DFT-r2SCAN predicts that La6ON5 in No. 12 has an O-site Vzz of 0.13 ×10²¹ V/m², an O quadrupolar asymmetry parameter ηQ of 0.40, an abs(CQ) for O of 0.082 MHz and a highest nuclear quadrupole resonance frequency of oxygen of 0.024 MHz. DFT-r2SCAN predicts that HfZr2IrAg2Al3 in No. 38 has an interband ε2 at 3 eV of 11 and an interband ε2 at 5 eV of 9.8.